Calculated properties

According to ωB97M-V/SMD//B3LYP-D4, the aqueous cleavage of the Si-H bond of Si-H on the dimer of a nine-atom cage cut from Si(100) and capped with H (a cluster model of silicon) by OH⁻ with N(CH3)4⁺ (3 further explicit waters, etchant at 1 mol/L, its parts already together, associative path) (remark: this method missed its lab check) has an electronic part (gas phase) of the Gibbs activation barrier at 25 °C of -73.6 kJ mol⁻¹, a continuum solvation contribution to the Gibbs energy of activation at 25 °C of 91.0 kJ mol⁻¹, a ΔZPVE term in ΔG‡ (25 °C) of -7.8 kJ mol⁻¹, a thermal enthalpy contribution to ΔG‡ at 25 °C of 1.6 kJ mol⁻¹ and an entropic contribution (−TΔS‡) to the Gibbs free energy of activation at 25 °C of 54.7 kJ mol⁻¹.
According to binary-encounter-Bethe (BEB) theory on G0W0 levels//ωB97X-D3(BJ), gaseous WF4 (name: tungsten tetrafluoride) (remark: not checked against measurements) has a σ_ion (total, electron impact, 10 eV) of 0.0497 Å², a σ_ion (total, electron impact, 12 eV) of 0.309 Å², a σ_ion (total, electron impact, 15 eV) of 0.662 Å², a σ_ion (total, electron impact, 20 eV) of 1.91 Å², a σ_ion (total, electron impact, 30 eV) of 4.62 Å² and a σ_ion (total, electron impact, 50 eV) of 7.36 Å².
According to TASK, In_Si near the a-SiO2/a-InGaZnO4 interface (z = 0.2 Å into a-SiO2 (z = 0 at interface 1), bonding neighbors: 4 O) (remark: one site in one model; the same calculation in HSE06 missed its lab check) has a defect level (0/-1) above E_V of a-InGaZnO4 of 0.20 eV.
According to r2SCAN+rVV10, a parallel bilayer of GaSe-type AlSe on SnS2 sliding from AbC AbbA to AbC BccB stacking (registry given bottom first, anions in caps, strained to a shared lattice constant a) (remark: not checked against measurements) has a lattice parameter of 3.699 Å, an in-plane strain ε_xx = ε_yy of the SnS2 layer of 1.19 %, a biaxial strain of the GaSe-type AlSe layer of -1.14 %, a change in the electrostatic potential rise from the vacuum below to the vacuum above of -5.2 mV, a switchable out-of-plane polarization P_2D (half the absolute change in dipole per area) of 0.023 pC/m and an interlayer binding energy (in AbC BccB stacking) of 14.90 meV/Å².
According to LAK on r2SCAN geometries, an O atom (bonded to 3 Ga and 1 Zn; 3.27 Å from the defect) at an O vacancy with one H 2.0 Å away (charge -1; as H on metal; the missing O was bonded to 2 Ga and 2 Zn; the metals nearest to the vacant site are Ga at 1.5 Å, Zn at 1.6 Å, Ga at 2.0 Å, Zn at 2.7 Å and Zn at 2.8 Å) in amorphous Ga-Zn oxide (Ga:Zn = 2:1) (remark: such values missed their lab check; a learned potential made the glass; metals trap two of the electrons) has a ¹⁷O quadrupole coupling C_Q (eQV_zz/h) of -1.46 MHz.
According to r2SCAN+rVV10, the etch step (*Ge)2(*GeCl)SiCl + Cl2(g) → (*Ge)(*GeCl)SiCl2 + *GeCl (Cl2 breaking the Si-Ge back bond; Ge in place of three of the site's Si neighbours) on silicon (100) surface in the 2×1 reconstruction with one chlorine atom at each end of every dimer (cell area 1.18 nm²) (remark: not checked against measurements) has an adsorption energy E_ads before reaction (negative = exothermic) of -0.18 eV and an energy change on forming the product from the separated reactants of -1.39 eV.
According to HSE06 on r2SCAN geometries, an isolated Sn atom dissolved interstitially in an amorphous Si-rich SiN:H dielectric (H atomic fraction 13%) (in the 0 charge state, mean over the most stable site of each cell) (remark: not checked against measurements; the glass is a bond-switching model) has a solution energy relative to a free Sn atom of -1.32 eV.
According to HSE06, an Ag substitutional on Ga in cubic ordered Ga0.25Al0.75P (space group P-43m) (ordered phase of the alloy) has a PL FWHM (300 K, electron capture, initial charge -1) of 0.25 eV.
According to HSE06 ΔSCF on r2SCAN geometries, a defect pair of a Ge substitutional on La and an Al substitutional on La in hexagonal lanthanum(III) oxide (charge -3, atom: Al with 4 O at 1.76 to 1.80 Å, part of the defect) (remark: such values missed their lab check, which had only other elements) has a ΔE_B(Al 2p) relative to Al_La (q = 0) of -0.47 eV.
At the r2SCAN ΔSCF on r2SCAN+rVV10 geometries level, a C atom (in a molecule with no bond to the surface; bonded to 3 H and C; one of 8 alike) of intact adsorbed Hf(NEt2)4 on α-cristobalite SiO2(101) surface with 2.4 OSi(CH3)3 and 2.4 OH groups per nm² (surface coverage 0.61 nm⁻²) (remark: not checked against measurements; one of several forms of this termination) shows a core-level C 1s binding-energy shift (relative to C bonded to 3 H and C in gaseous Hf(NEt2)4) of -0.60 eV, an initial-state part of the C 1s shift (relative to C bonded to 3 H and C in gaseous Hf(NEt2)4) of -0.10 eV and a final-state (screening) part of the C 1s shift (relative to C bonded to 3 H and C in gaseous Hf(NEt2)4) of -0.50 eV.
According to HSE06 ΔSCF on r2SCAN+rVV10 geometries, an F atom (in C4F5; bonded to C; one of 4 alike) of reacted hexafluorobutadiene (split into C4F5 (on Hf and O) and F (on Hf)) on F-terminated monoclinic HfO2(001) (7.6 bridging F/nm²) (surface coverage 0.95 nm⁻²) (remark: not checked against measurements; one of several forms of this termination; the surface is metastable, as it has a lower form; other products may be lower) has an E_B(F 1s) minus E_B of F bonded to C in gaseous C4F6 (F–C 1.31 Å) of -0.86 eV.
At the PBEsol on r2SCAN geometries level, migration of the Rh interstitial in cubic niobium metal (space group Im-3m) (remark: the same calculation in r2SCAN missed its lab check) shows an energy of the highest transition state relative to the substitutional impurity of 3.73 eV.